[GGA-PBEsol] WMnB₈ (P2/m), on the lattice of CrMnB8: mean distance to the nearest neighbour = 1.770 Å, mean distance from the W site to its 12 nearest neighbours = 2.197 Å